Calculated properties

Calculations on the electron-induced dipolar dissociation of gaseous AlO(OH) into O⁻ and Al(OH)⁺ with ωB97M-V//ωB97X-D3(BJ) (remark: not checked against measurements) yield a thermochemical threshold energy at 0 K of 11.79 eV.
With r2SCAN, we obtain for a free-standing 0.86 nm diameter [111] nanowire of W (space group Im-3m) (10 atoms per repeat, 300 K, current along the wire) (remark: not checked against measurements) a ballistic conductance of 10.6 G₀, a ballistic conductance per cross-sectional area of 1.41 ×10¹⁵ S/m², a ratio to the bulk's ballistic conductance per area of 1.69 and a ratio to the bulk's conductivity (at the same constant relaxation time) of 0.897.